rock-salt titanium carbide, at the lattice parameters of TiN by AM05 -> K_0 338 GPa; vs measured: unstrained TiC (Fm-3m): bulk modulus = 240.1 GPa